Computed values

Task: estimate the RPBE on rescaled r²SCAN geometries result for an interstitial S atom in WN (Pm-3m, No. 221) (host N forced off its site and replaced there by S, exposed to 1 bar S2 gas, compound formation suppressed) (remark: not checked against measurements; the lowest interstitial has a host atom off its site, which may take a high barrier to reach; in the undisturbed crystal it would dissolve less, bind to vacancies more strongly and perhaps move faster).
Answer: base-10 logarithm of the solid solubility of sulfur at 100 °C in atoms per matrix atom -41.2, base-10 logarithm of the solid solubility of sulfur at 400 °C in atoms per matrix atom -25.0 and base-10 logarithm of the solid solubility of sulfur at 800 °C in atoms per matrix atom -17.4

Task: estimate the RPBE on rescaled r²SCAN geometries result for an interstitial S atom in WSi2 (I4/mmm, No. 139) (S2 partial pressure of 1 bar, provided no compound precipitates) (remark: not checked against measurements).
Answer: base-10 logarithm of the solid solubility of sulfur at 100 °C in atoms per matrix atom -89.2, base-10 logarithm of the solid solubility of sulfur at 400 °C in atoms per matrix atom -51.8 and base-10 logarithm of the solid solubility of sulfur at 800 °C in atoms per matrix atom -34.4

Task: estimate the RPBE on rescaled r²SCAN geometries result for an interstitial S atom in Al (Fm-3m, No. 225) (S2 partial pressure of 1 bar, provided no compound precipitates) (remark: not checked against measurements).
Answer: base-10 logarithm of the solid solubility of sulfur at 100 °C in atoms per matrix atom -23.6, base-10 logarithm of the solid solubility of sulfur at 400 °C in atoms per matrix atom -15.2 and base-10 logarithm of the solid solubility of sulfur at 800 °C in atoms per matrix atom -11.2

Task: estimate the r2SCAN meta-GGA result for an interstitial S atom in IrO2 (P42/mnm, No. 136) (S pushes one O aside and takes its lattice position, H2S/H2 atmosphere at 1 bar of each gas, barring compound formation) (remark: not checked against measurements).
Answer: base-10 logarithm of the solid solubility of sulfur at 100 °C in atoms per matrix atom -64.4, base-10 logarithm of the solid solubility of sulfur at 400 °C in atoms per matrix atom -37.1 and base-10 logarithm of the solid solubility of sulfur at 800 °C in atoms per matrix atom -24.3